Relaxed structures from a DFT study of F on N's site at the perfect basal screw dislocation in GaN (P63mc)

They can include metastable forms and reference structures, such as a clean host or a free molecule. Learned potentials proposed many of the starting structures, and made any amorphous part.

The defect in the dipole's cell (FGa288N287, charge -2), relaxed in r2SCAN:
576
Lattice="16.6421 -15.5336 1.5917 16.5744 15.5336 -1.592 0 0 12.7345" pbc="T T T"
N 23.257 7.48 -0.648
Ga 10.363 8.088 -0.642
Ga 23.243 5.55 -0.517
N 12.205 7.454 -0.484
Ga 21.417 8.109 -0.496
N 21.429 10.055 -0.488
Ga 12.209 10.673 -0.508
N 21.412 4.888 -0.369
Ga 12.218 5.502 -0.42
N 17.736 7.46 -0.399
Ga 15.895 8.094 -0.401
N 15.898 10.044 -0.413
Ga 17.737 10.684 -0.4
N 15.903 4.865 -0.308
Ga 17.737 5.51 -0.31
N 17.734 12.634 -0.332
Ga 15.895 13.268 -0.317
N 12.206 2.262 -0.18
Ga 21.334 2.94 -0.158
N 17.723 2.276 -0.116
Ga 15.889 2.915 -0.136
N 15.929 -0.318 0.141
Ga 17.758 0.327 0.12
N 21.434 -0.316 0.221
Ga 12.238 0.317 0.184
N 3.86 2.277 0.198
Ga 29.769 2.92 0.186
N 17.769 -2.902 0.323
Ga 15.929 -2.268 0.301
Ga 23.241 0.345 0.32
N 12.245 -2.924 0.394
Ga 21.457 -2.269 0.416
N 10.429 -0.327 0.379
Ga 10.412 -2.27 0.537
N 25.985 2.245 0.503
Ga 23.308 -4.845 0.641
N 23.296 -2.888 0.61
Ga 7.612 2.902 0.555
N 7.613 4.854 0.605
N 10.401 -5.507 0.663
Ga 26.03 5.537 0.702
N 27.01 -5.492 0.912
Ga 6.699 -4.846 0.947
N 9.43 7.444 0.937
Ga 24.193 8.112 0.921
N 6.69 -2.893 0.966
Ga 27.019 -2.267 1.013
N 24.211 4.875 1.038
Ga 9.443 5.489 0.958
N 27.034 -0.326 1.141
N 20.494 7.47 1.113
Ga 13.133 8.087 1.115
N 13.138 10.036 1.09
Ga 20.502 10.687 1.121
N 28.853 -2.914 1.173
Ga 4.855 -2.267 1.173
N 9.394 2.248 1.243
Ga 24.21 2.919 1.173
N 13.147 4.86 1.197
Ga 20.488 5.525 1.225
N 14.974 7.454 1.192
Ga 18.654 8.101 1.187
N 18.661 10.049 1.185
Ga 14.975 10.676 1.18
Ga 6.647 0.352 1.309
N 18.655 4.874 1.292
Ga 14.979 5.503 1.269
N 14.977 12.625 1.26
Ga 18.66 13.271 1.269
N 4.837 -0.318 1.383
N 32.536 -0.316 1.427
Ga 28.843 0.322 1.373
Ga 13.133 2.912 1.402
Ga 1.15 0.33 1.464
N 14.968 2.27 1.471
N 20.441 2.276 1.452
Ga 18.624 2.924 1.467
N 15.007 -13.264 1.705
Ga 18.682 -12.61 1.737
N 18.676 -0.317 1.741
Ga 14.998 0.321 1.716
N 13.175 -0.324 1.791
Ga 20.499 0.334 1.768
N 28.822 2.272 1.758
Ga 4.798 2.927 1.829
N 18.698 -10.659 1.903
Ga 15.022 -10.025 1.917
N 15.009 -2.908 1.909
Ga 18.688 -2.267 1.91
N 13.186 -10.667 1.99
Ga 20.536 -10.02 1.991
N 15.009 -8.076 1.993
Ga 18.694 -7.437 2.003
N 18.695 -5.487 1.997
Ga 15.009 -4.856 1.995
N 20.526 -2.903 2.007
Ga 13.168 -2.273 1.958
N 24.277 -0.305 2.013
Ga 9.444 0.319 1.962
N 6.59 2.243 2.018
Ga 27.002 2.927 2.031
N 20.533 -8.071 2.087
Ga 13.17 -7.438 2.068
N 13.172 -5.493 2.081
Ga 20.537 -4.855 2.066
N 9.464 -2.907 2.171
Ga 24.244 -2.255 2.213
N 27.003 4.873 2.223
Ga 6.664 5.487 2.186
N 9.454 -8.061 2.266
Ga 24.234 -7.45 2.29
N 24.24 -5.495 2.253
Ga 9.472 -4.855 2.269
N 7.63 -5.476 2.525
Ga 26.078 -4.858 2.491
Ga 7.639 -2.254 2.547
N 23.261 7.452 2.529
Ga 10.365 8.078 2.542
N 26.068 -2.908 2.563
N 10.389 4.851 2.592
Ga 23.265 5.499 2.643
Ga 26.052 0.332 2.735
N 12.207 7.449 2.7
Ga 21.426 8.1 2.69
N 21.432 10.051 2.697
Ga 12.21 10.665 2.676
N 3.922 -2.897 2.766
Ga 29.78 -2.272 2.791
N 7.685 -0.312 2.752
N 23.198 2.249 2.843
Ga 10.376 2.906 2.833
N 21.424 4.878 2.808
Ga 12.218 5.498 2.765
N 17.735 7.46 2.786
Ga 15.895 8.092 2.784
N 15.901 10.041 2.771
Ga 17.739 10.682 2.785
N 29.79 -0.323 2.941
N 15.901 4.865 2.877
Ga 17.734 5.511 2.878
N 17.739 12.631 2.853
Ga 15.901 13.265 2.867
N 2.08 -0.313 3.03
Ga 3.905 0.341 3.022
Ga 31.614 0.321 3.039
N 12.205 2.262 3.004
Ga 21.4 2.926 2.993
N 17.712 2.274 3.076
Ga 15.883 2.915 3.052
N 17.763 -13.258 3.307
Ga 15.938 -12.616 3.313
N 15.923 -0.319 3.328
Ga 17.75 0.326 3.309
N 21.441 -0.321 3.397
Ga 12.238 0.316 3.368
N 3.864 2.277 3.381
Ga 29.772 2.915 3.354
N 15.944 -10.667 3.492
Ga 17.779 -10.022 3.502
N 17.766 -2.903 3.51
Ga 15.927 -2.268 3.487
Ga 23.256 0.341 3.484
N 25.998 2.239 3.531
N 21.462 -10.655 3.584
Ga 12.26 -10.022 3.612
N 17.772 -8.073 3.589
Ga 15.933 -7.439 3.584
N 15.933 -5.49 3.589
Ga 17.772 -4.853 3.582
N 12.246 -2.916 3.579
Ga 21.458 -2.272 3.598
N 10.429 -0.325 3.564
N 12.241 -8.074 3.667
Ga 21.465 -7.444 3.694
N 21.466 -5.491 3.673
Ga 12.245 -4.86 3.681
Ga 10.411 -2.268 3.723
Ga 7.61 2.901 3.74
Ga 10.401 -7.436 3.838
Ga 23.306 -4.854 3.823
N 23.293 -2.901 3.789
N 7.612 4.854 3.79
N 23.301 -8.091 3.861
N 10.405 -5.49 3.852
Ga 26.049 5.505 3.856
N 27.013 -5.505 4.094
Ga 6.697 -4.838 4.138
Ga 9.443 5.488 4.143
N 9.43 7.442 4.123
Ga 24.199 8.093 4.096
N 6.689 -2.888 4.153
Ga 27.02 -2.276 4.191
N 24.226 4.849 4.213
N 27.043 -0.336 4.297
Ga 24.241 2.889 4.313
N 20.497 7.462 4.295
Ga 13.134 8.083 4.299
N 13.141 10.03 4.273
Ga 20.503 10.683 4.305
N 28.855 -2.924 4.354
Ga 4.853 -2.265 4.359
N 9.393 2.248 4.428
N 13.146 4.859 4.383
Ga 20.498 5.514 4.401
N 14.975 7.452 4.377
Ga 18.659 8.097 4.371
N 18.662 10.047 4.37
Ga 14.977 10.672 4.364
N 14.984 12.619 4.442
Ga 28.851 0.308 4.548
Ga 6.646 0.352 4.495
N 18.661 4.871 4.474
Ga 14.979 5.502 4.455
Ga 18.658 13.27 4.456
N 4.835 -0.316 4.569
N 32.549 -0.32 4.609
Ga 1.157 0.33 4.648
N 20.464 2.273 4.612
Ga 13.132 2.911 4.588
Ga 18.643 2.92 4.641
N 14.965 2.27 4.658
N 15.022 -13.264 4.886
Ga 18.688 -12.609 4.922
N 18.682 -0.317 4.923
Ga 14.997 0.321 4.904
Ga 20.51 0.334 4.945
N 28.839 2.254 4.915
N 13.174 -0.324 4.978
Ga 4.796 2.926 5.017
N 18.699 -10.659 5.088
Ga 15.024 -10.026 5.1
N 15.008 -2.909 5.096
Ga 13.168 -2.273 5.146
Ga 18.691 -2.267 5.094
Ga 9.444 0.32 5.147
Ga 27.025 2.923 5.078
N 13.194 -10.672 5.169
Ga 20.537 -10.02 5.176
N 15.012 -8.077 5.176
Ga 18.695 -7.438 5.189
N 18.696 -5.488 5.182
Ga 15.009 -4.857 5.181
N 20.528 -2.905 5.19
N 24.276 -0.324 5.175
N 6.589 2.243 5.204
N 20.534 -8.071 5.273
Ga 13.172 -7.443 5.252
N 13.172 -5.497 5.266
Ga 20.538 -4.856 5.25
N 9.461 -8.081 5.44
N 24.237 -5.501 5.436
N 9.462 -2.909 5.358
Ga 24.245 -2.267 5.387
N 27.017 4.857 5.382
Ga 6.664 5.488 5.372
Ga 24.233 -7.454 5.474
Ga 9.471 -4.857 5.459
N 7.631 -5.489 5.705
Ga 26.076 -4.871 5.67
N 26.065 -2.93 5.732
Ga 7.639 -2.254 5.734
N 23.267 7.439 5.707
Ga 10.364 8.082 5.728
N 10.389 4.852 5.777
Ga 23.276 5.484 5.809
N 7.685 -0.312 5.938
Ga 26.057 0.317 5.875
Ga 12.218 5.5 5.95
N 12.207 7.451 5.886
Ga 21.432 8.092 5.871
N 21.434 10.044 5.88
Ga 12.215 10.658 5.86
N 3.921 -2.9 5.951
Ga 29.787 -2.283 5.971
N 23.19 2.234 6.015
Ga 10.375 2.907 6.018
N 21.43 4.873 5.989
N 17.736 7.458 5.969
Ga 15.896 8.091 5.969
N 15.899 10.04 5.958
Ga 17.737 10.682 5.97
N 17.734 12.632 6.039
N 29.815 -0.338 6.108
N 15.904 4.864 6.061
Ga 17.738 5.508 6.058
Ga 15.894 13.266 6.054
N 2.076 -0.314 6.22
Ga 3.902 0.341 6.21
Ga 31.626 0.321 6.216
N 12.204 2.262 6.189
Ga 15.891 2.914 6.234
Ga 21.404 2.921 6.162
N 17.724 2.273 6.254
N 17.772 -13.258 6.49
Ga 15.946 -12.615 6.494
N 15.928 -0.319 6.512
Ga 17.758 0.325 6.492
N 25.977 2.238 6.523
Ga 29.776 2.908 6.515
N 21.447 -0.326 6.575
Ga 12.237 0.317 6.553
N 3.86 2.276 6.569
N 15.943 -10.666 6.677
Ga 17.778 -10.023 6.688
N 17.768 -2.903 6.695
Ga 15.928 -2.269 6.672
N 10.429 -0.327 6.748
Ga 23.266 0.332 6.651
N 21.462 -10.655 6.77
Ga 12.265 -10.031 6.789
N 12.244 -8.083 6.848
N 17.772 -8.073 6.775
Ga 15.931 -7.442 6.77
N 15.933 -5.493 6.774
Ga 17.772 -4.854 6.767
N 12.244 -2.925 6.764
Ga 21.464 -2.273 6.78
Ga 21.466 -7.441 6.88
N 21.469 -5.488 6.859
Ga 12.241 -4.873 6.867
Ga 10.411 -2.27 6.908
Ga 7.61 2.902 6.924
N 23.301 -8.09 7.048
Ga 10.398 -7.465 7.024
N 10.402 -5.511 7.037
Ga 23.31 -4.85 7.008
N 23.301 -2.896 6.975
N 7.613 4.854 6.974
Ga 26.068 5.427 7.046
N 27.013 -5.5 7.282
Ga 6.701 -4.849 7.32
N 6.69 -2.896 7.337
Ga 27.031 -2.306 7.349
Ga 9.443 5.49 7.327
N 9.43 7.445 7.307
Ga 24.21 8.071 7.273
N 27.087 -0.4 7.393
Ga 24.262 2.889 7.446
N 24.221 4.839 7.393
N 28.869 -2.937 7.537
Ga 4.855 -2.268 7.543
N 20.498 7.459 7.476
Ga 13.132 8.087 7.487
N 13.136 10.035 7.466
Ga 14.973 10.676 7.55
Ga 20.504 10.682 7.486
N 9.393 2.248 7.612
N 13.147 4.86 7.566
Ga 14.98 5.503 7.637
Ga 20.498 5.511 7.577
N 14.974 7.454 7.561
Ga 18.659 8.096 7.553
N 18.662 10.046 7.553
N 14.971 12.625 7.63
Ga 18.658 13.27 7.638
Ga 28.875 0.288 7.704
Ga 6.646 0.352 7.679
N 18.663 4.869 7.656
N 4.836 -0.319 7.753
N 32.533 -0.318 7.804
Ga 1.146 0.329 7.837
N 14.968 2.27 7.839
N 20.473 2.266 7.789
Ga 13.134 2.912 7.771
Ga 18.647 2.918 7.823
N 15.032 -13.267 8.061
Ga 18.681 -12.612 8.112
N 18.691 -0.317 8.108
Ga 14.998 0.321 8.086
Ga 20.523 0.326 8.127
N 28.884 2.23 8.064
N 13.175 -0.326 8.16
Ga 26.973 2.622 8.241
Ga 4.796 2.927 8.2
N 18.698 -10.66 8.274
Ga 15.015 -10.033 8.287
N 15.006 -2.914 8.279
Ga 13.168 -2.275 8.328
Ga 18.694 -2.267 8.277
N 24.301 -0.3 8.343
Ga 9.443 0.319 8.33
N 13.184 -10.682 8.353
Ga 20.535 -10.02 8.361
N 15.008 -8.083 8.362
Ga 13.162 -7.466 8.442
Ga 18.696 -7.437 8.373
N 18.699 -5.486 8.366
Ga 15.005 -4.864 8.365
Ga 20.541 -4.851 8.435
N 20.534 -2.898 8.377
N 6.589 2.243 8.387
N 20.534 -8.07 8.458
N 13.169 -5.513 8.453
N 9.463 -2.915 8.541
N 9.468 -8.135 8.629
N 24.243 -5.491 8.622
Ga 9.472 -4.864 8.639
Ga 24.261 -2.242 8.567
N 26.967 4.681 8.596
Ga 6.664 5.49 8.555
Ga 24.236 -7.447 8.659
N 7.636 -5.505 8.886
Ga 26.081 -4.851 8.86
N 26.078 -2.901 8.923
Ga 7.64 -2.257 8.917
Ga 26.15 0.412 8.927
N 23.263 7.445 8.885
Ga 10.363 8.087 8.912
N 10.389 4.852 8.96
Ga 23.26 5.498 8.981
Ga 12.2 10.682 9.045
N 3.92 -2.901 9.133
N 7.685 -0.315 9.12
Ga 12.218 5.501 9.133
N 12.204 7.452 9.07
Ga 21.428 8.096 9.051
N 15.898 10.043 9.141
N 21.433 10.046 9.063
Ga 29.771 -2.276 9.161
N 23.249 2.262 9.236
Ga 10.376 2.907 9.2
N 15.904 4.865 9.243
N 21.424 4.869 9.17
Ga 17.738 5.508 9.24
N 17.736 7.458 9.151
Ga 15.896 8.093 9.152
Ga 17.737 10.683 9.152
N 17.732 12.632 9.221
Ga 15.893 13.268 9.235
N 29.769 -0.327 9.322
Ga 21.4 2.915 9.331
N 2.076 -0.315 9.403
Ga 3.902 0.34 9.392
Ga 31.593 0.322 9.41
N 12.205 2.262 9.372
N 17.724 2.273 9.434
Ga 15.891 2.915 9.416
N 17.754 -13.259 9.681
Ga 15.92 -12.624 9.687
N 15.93 -0.32 9.694
Ga 12.238 0.316 9.735
Ga 17.759 0.326 9.673
Ga 29.708 2.905 9.712
N 21.478 -0.306 9.763
Ga 23.318 0.349 9.837
N 3.858 2.276 9.751
N 15.937 -10.674 9.864
Ga 17.772 -10.026 9.872
Ga 17.772 -4.853 9.949
N 12.244 -2.925 9.946
N 17.769 -2.903 9.877
Ga 15.928 -2.27 9.854
N 10.429 -0.328 9.931
N 21.463 -10.655 9.954
Ga 12.212 -10.099 9.976
N 12.225 -8.129 10.035
N 17.771 -8.075 9.957
Ga 15.931 -7.445 9.952
N 15.934 -5.495 9.957
N 21.474 -5.484 10.041
Ga 12.239 -4.872 10.046
Ga 21.473 -2.259 9.963
Ga 21.468 -7.438 10.063
Ga 10.411 -2.27 10.09
Ga 7.611 2.902 10.107
N 23.303 -8.087 10.231
Ga 10.393 -7.473 10.201
N 10.402 -5.518 10.217
Ga 23.314 -4.838 10.191
N 23.311 -2.879 10.158
N 7.613 4.855 10.156
Ga 26.036 5.429 10.206
N 27.009 -5.495 10.467
Ga 6.702 -4.854 10.499
N 6.69 -2.9 10.518
Ga 26.998 -2.221 10.55
Ga 9.443 5.492 10.51
N 9.43 7.446 10.49
Ga 24.202 8.076 10.457
N 24.165 4.907 10.606
N 13.134 10.042 10.64
N 28.832 -2.9 10.725
Ga 4.856 -2.269 10.724
N 26.989 -0.261 10.671
F 25.683 2.506 10.65
N 13.147 4.86 10.749
N 14.973 7.456 10.743
N 20.498 7.463 10.659
Ga 13.132 8.092 10.666
Ga 18.658 8.097 10.735
N 18.662 10.047 10.736
Ga 14.971 10.681 10.731
Ga 20.502 10.686 10.668
N 9.394 2.248 10.795
Ga 23.878 3.03 10.843
N 18.661 4.872 10.84
Ga 14.98 5.505 10.82
Ga 20.496 5.515 10.762
N 14.967 12.631 10.81
Ga 18.658 13.272 10.819
N 4.837 -0.319 10.934
Ga 28.807 0.327 10.918
Ga 6.646 0.352 10.861
N 32.532 -0.316 10.982
Ga 1.145 0.33 11.017
N 14.969 2.27 11.021
N 20.474 2.281 10.979
Ga 13.134 2.912 10.953
Ga 18.643 2.921 11.004
N 14.981 -13.263 11.266
Ga 18.68 -12.611 11.292
N 13.175 -0.326 11.342
N 18.693 -0.313 11.287
Ga 14.999 0.321 11.267
Ga 20.524 0.338 11.305
N 28.752 2.285 11.321
Ga 4.797 2.927 11.382
N 13.171 -10.685 11.546
N 18.698 -10.66 11.456
Ga 15.007 -10.036 11.464
Ga 20.535 -10.019 11.543
N 15.004 -8.085 11.542
N 18.699 -5.486 11.548
Ga 15.006 -4.861 11.545
N 15.007 -2.912 11.461
Ga 13.168 -2.275 11.51
Ga 18.695 -2.264 11.458
Ga 9.444 0.319 11.512
N 20.534 -8.069 11.639
Ga 13.161 -7.458 11.607
Ga 18.695 -7.437 11.555
N 13.169 -5.508 11.628
Ga 20.541 -4.85 11.616
N 20.535 -2.897 11.554
N 24.27 -0.281 11.587
N 6.59 2.243 11.569
N 9.463 -2.913 11.723
Ga 6.664 5.49 11.737
N 9.459 -8.133 11.804
Ga 24.236 -7.444 11.842
N 24.242 -5.486 11.805
Ga 9.47 -4.862 11.819
Ga 24.242 -2.239 11.766
N 26.995 4.921 11.81
Ga 27.059 3.031 11.854
Ga 26.079 -4.841 12.04
N 7.634 -5.502 12.071
N 26.068 -2.886 12.111
Ga 7.64 -2.256 12.098
N 10.39 4.852 12.142
N 3.92 -2.898 12.315
Ga 29.77 -2.261 12.339
N 7.686 -0.314 12.302
Ga 26.039 0.328 12.307
Ga 10.377 2.907 12.383
N 29.771 -0.307 12.491
N 23.129 2.272 12.472
N 2.076 -0.313 12.583
Ga 3.903 0.341 12.573
Ga 31.603 0.32 12.588
N 17.753 -13.257 12.86
Ga 15.923 -12.616 12.86
N 15.936 -10.667 13.042
N 21.463 -10.655 13.135
Ga 17.773 -10.024 13.052
N 17.769 -8.074 13.139
Ga 15.929 -7.442 13.132
N 15.932 -5.492 13.138
Ga 17.772 -4.853 13.13
Ga 12.267 -10.008 13.161
N 12.242 -8.071 13.218
Ga 21.466 -7.44 13.245
N 21.469 -5.486 13.224
Ga 12.241 -4.871 13.227
N 23.301 -8.088 13.412
Ga 10.391 -7.46 13.376
